Task: estimate the GGA-PBEsol result for Ca2 Cl1 Sb1 (space group P3m1).
Answer: lattice constant a 4.578 Å, lattice constant c 7.298 Å, density 2.976 g/cm³, mean distance to the nearest neighbour 2.869 Å and shortest distance between two atoms 2.717 Å